Crystal; Symmetry; Method; Highest zero-field quadrupole resonance frequency of antimony-121 [MHz]
AlI6Sb; No. 12; r²SCAN+D4; 78.4
AlI5Sb; No. 5; r²SCAN+D4; 142.5